Simulation summary

At the SOGGA level, Hf6C (P-31m) shows a density of states N(E) averaged over approximately EF ± 0.2 eV of 0.694 states/eV per atom.
At the HSE06 level, Sn₃AuBa (I4mm) ((001) biaxial strain, ε = -1%) shows a density of states N(E) averaged over approximately EF ± 0.2 eV of 0.201 states/eV per atom.